PBEsol ΔSCF on r²SCAN geometries gives a Ge–Cl defect pair (Ge_Al–Cl_O) in α-Al2O3 (charge -2, atom: Al with 4 O at 1.84 to 2.37 Å, 2.5 Å from the defect) (remark: such values missed their lab check, which had only other elements; less sure, as charge may have moved towards the hole) a binding-energy shift of the Al 2p photoemission peak from its position in the defect-free material of -1.58 eV.
HSE06 ΔSCF on r²SCAN geometries gives a H–Al defect pair (H_i–Al_Si) in zircon-type HfSiO4 (charge 0, atom: Al with 4 O at 1.70 to 1.80 Å, part of the defect) (remark: such values missed their lab check, which had only other elements) a ΔEB(Al 2p) relative to Al_Si (q = -1) of 0.87 eV.
r²SCAN ΔSCF gives an O–Be defect pair (O_As–Be_Al) in AlAs (charge 0, atom: Al with 1 O at 1.92 Å and 3 As at 2.46 to 2.52 Å, 1.9 Å from the defect) (remark: such values missed their lab check, which had only other elements; one k-point can split like atoms by about 0.3 eV) a binding-energy shift of the Al 2p photoemission peak from its position in the defect-free material of 0.95 eV, an Al 2p initial-state CLS vs. defect-free bulk of 0.79 eV and a final-state relaxation contribution to the Al 2p BE shift from the perfect-lattice value of 0.16 eV.
HSE06 ΔSCF gives an Al atom (bonded to 4 N at 1.80 to 1.91 Å; 1.8 Å from the defect's centre; 1.4 Å into the Al0.25Ga0.75N from the interface at the N face (000-1) of Al0.25Ga0.75N) at an N dangling bond (backed by two Al and one Ga) (charge -1; 1.1 Å into the Al0.25Ga0.75N from the interface at the N face (000-1) of Al0.25Ga0.75N) in a stack of Al0.25Ga0.75N with SiO2 films on its polar faces (remark: atoms' shifts narrowly missed their lab check; one small model of the interface; the frozen core made Al's shifts 12% off in test molecules) an Al 2p CLS vs. the mean BE in the defect-free Al0.25Ga0.75N interior of -1.09 eV.
HSE06 ΔSCF on r²SCAN geometries predicts that a Si–Al defect pair (Si_Zr–Al_Zr) in m-ZrO2 (charge -1, atom: Al with 6 O at 1.86 to 2.00 Å, part of the defect) (remark: such values missed their lab check, which had only other elements) has a ΔEB(Al 2p) relative to Al_Zr (q = -1) of -0.21 eV.
PBEsol ΔSCF on HSE06 geometries gives an Al atom (bonded to 5 O at 1.83 to 1.93 Å and 1 F at 2.08 Å; bonded to the added F; 1.2 Å into the amorphous Al2O3 from the interface) at W on Ga's site with added F (charge +2; at the interface) in a stack of amorphous Al2O3 on an amorphous InGaZnO4 substrate (remark: atoms' shifts narrowly missed their lab check; one small model of the interface; includes a wider rearrangement of the stack; atoms move off their sites; the frozen core made Al's shifts 12% off in test molecules) an Al 2p binding energy shift relative to the average inside the defect-free amorphous Al2O3 of 0.45 eV, an initial-state part of ΔEB(Al 2p) w.r.t. the mean EB of interior sites in amorphous Al2O3 with the defect absent of 0.52 eV and an Al 2p final-state shift, referenced to the mean peak position in the interior of the pristine amorphous Al2O3 of -0.07 eV.
PBEsol ΔSCF on HSE06 geometries predicts that an Al atom (bonded to 4 O at 1.75 to 1.84 Å; 3.0 Å from the defect's centre; 5.4 Å into the amorphous Al2O3 from the interface) at an O vacancy (charge +2; 5.2 Å into the amorphous Al2O3 from the interface) in a stack of amorphous Al2O3 on amorphous SiO2 (remark: atoms' shifts narrowly missed their lab check; one small model of the interface; includes a wider rearrangement of the stack; the frozen core made Al's shifts 12% off in test molecules) has an Al 2p binding energy shift relative to the average inside the defect-free amorphous Al2O3 of 0.85 eV, an initial-state part of ΔEB(Al 2p) w.r.t. the mean EB of interior sites in amorphous Al2O3 with the defect absent of 0.85 eV and an Al 2p final-state shift, referenced to the mean peak position in the interior of the pristine amorphous Al2O3 of 0.00 eV.
LAK ΔSCF on r²SCAN geometries gives an Al atom (bonded to 4 O at 1.75 to 1.85 Å; 3.4 Å into the amorphous Al2O3 from the electrode's outer plane) in a stack of TaN(001)/amorphous Al2O3/TaN(001) (remark: atoms' shifts narrowly missed their lab check; one small model of the interface; the stack has a lower, rebuilt form; the shift's zero is unsure by a few tenths of an eV; the frozen core made Al's shifts 12% off in test molecules) an Al 2p CLS vs. mean BE in a-Al2O3 at 3–5.5 Å from the metal of 0.20 eV.